Calculated properties

At the HSE06 on r²SCAN geometries level, an O atom (bonded to 3 Ga; 3.22 Å from the defect) at an O vacancy (charge 0; the missing O was bonded to 4 Ga; nearest metals Ga at 1.3 Å, Ga at 1.6 Å, Ga at 2.3 Å, Ga at 2.3 Å and Ga at 3.4 Å) in amorphous oxide of In and Ga in the atomic ratio 1:5 (remark: such values missed their lab check; a learned potential made the glass) shows a C_Q (e²qQ/h) of ¹⁷O of 6.09 MHz.